Q: What does ωB97M-V/SMD//B3LYP-D4 give for the SiH₂(OH)-SnH₃ cluster model of SiGeSn at the first transition state of silicon–tin bond scission by OH⁻ in water (3 further explicit waters, etchant at 1 mol/L, associative path; at this point: Si-O forms and H transfer)?
A: The Wiberg bond order between the central Si and the leaving Sn is 0.94, the charge of the central Si in Knizia's intrinsic atomic orbital scheme is 0.82 e, the net atomic charge of the leaving Sn from IAO population analysis is 0.46 e and the Wiberg bond index of the forming Si–O bond is 0.16.

Task: estimate the ωB97M-V/SMD//B3LYP-D4 result for the second activated complex formed when an aqueous HF₂⁻ ion cleaves the silicon–tin bond of the SiGeSn model compound SiF₃-SnH₃ (3 further explicit waters, etchant at 1 mol/L, associative path; at this point: Si-F forms and H transfer).
Answer: Wiberg bond order between the central Si and the leaving Sn 0.84, charge of the central Si in Knizia's intrinsic atomic orbital scheme 1.66 e, net atomic charge of the leaving Sn from IAO population analysis 0.34 e and Wiberg bond index of the forming Si–F bond 0.14

Q: What does ωB97M-V/SMD//B3LYP-D4 give for the second activated complex formed when an aqueous OH⁻ ion cleaves the silicon–tin bond of the SiGeSn model compound Si(OH)₃-SnH₃ (3 further explicit waters, etchant at 1 mol/L, associative path; at this point: Si-Sn breaks)?
A: The Wiberg bond order between the central Si and the leaving Sn is 0.54, the charge of the central Si in Knizia's intrinsic atomic orbital scheme is 1.69 e and the net atomic charge of the leaving Sn from IAO population analysis is 0.05 e.